Calculated properties

At the r²SCAN+U level, Mn2TiO4 (space group P4322) shows an average on-site IFC (Mn) of 147 N/m, an average on-site IFC (Ti) of 313 N/m and an average on-site IFC (O) of 182 N/m.
According to r2SCAN, RbErO2 (space group R-3m) (for T = 600 K) has a phonon frequency below which 50% of the heat is carried for a grain size of 100 nm of 91 cm^-1 and a phonon frequency below which 90% of the heat is carried for a grain size of 100 nm of 177 cm^-1.
According to HSE06 with spin–orbit coupling, hole transport in AgInTe2 (silver indium telluride) (space group Pna2_1) has a thermoelectric power at 300 K and a carrier density of 1e+18 cm⁻³ of 416 μV/K, a thermoelectric power at 300 K and a carrier density of 1e+19 cm⁻³ of 236 μV/K, a thermoelectric power at 300 K and a carrier density of 1e+20 cm⁻³ of 102 μV/K and a thermoelectric power at 300 K and a carrier density of 1e+21 cm⁻³ of 22 μV/K.
At the r²SCAN with spin–orbit coupling level, n-type carriers in Ba2Y2O5 (space group P4/mmm) shows a maximum PF/τ at 300 K of 3.6 ×10¹⁰ W/(m K² s), a maximum PF/τ at 600 K of 9.5 ×10¹⁰ W/(m K² s) and a maximum PF/τ at 900 K of 17 ×10¹⁰ W/(m K² s).
At the r²SCAN with spin–orbit coupling level, hole transport in Ba2Zn7F18 (space group P-1) (remark: The holes are so heavy that they may hop rather than move in bands, which the calculation assumes) shows a thermoelectric power at 900 K and a carrier density of 1e+18 cm⁻³ of 853 μV/K, a thermoelectric power at 900 K and a carrier density of 1e+19 cm⁻³ of 654 μV/K, a thermoelectric power at 900 K and a carrier density of 1e+20 cm⁻³ of 456 μV/K and a thermoelectric power at 900 K and a carrier density of 1e+21 cm⁻³ of 257 μV/K.
At the HSE06 with spin–orbit coupling level, electrons in Hf(SO4)2 (space group Pnma) shows a thermoelectric power at 600 K and a carrier density of 1e+18 cm⁻³ of -714 μV/K, a thermoelectric power at 600 K and a carrier density of 1e+19 cm⁻³ of -516 μV/K, a thermoelectric power at 600 K and a carrier density of 1e+20 cm⁻³ of -318 μV/K and a thermoelectric power at 600 K and a carrier density of 1e+21 cm⁻³ of -126 μV/K.
According to r2SCAN, SnW2O8 (space group P2/c) (remark: without LO-TO splitting) has a highest phonon wavenumber at q = 0 (without LO–TO splitting) of 951 cm^-1.
At the r²SCAN+U level, CoGaAlO4 (space group P4_122) shows an rms atomic displacement of cobalt per Cartesian direction at 0 K of 0.039 Å, an rms atomic displacement of gallium per Cartesian direction at 0 K of 0.035 Å, an rms atomic displacement of aluminum per Cartesian direction at 0 K of 0.042 Å and an rms atomic displacement of oxygen per Cartesian direction at 0 K of 0.050 Å.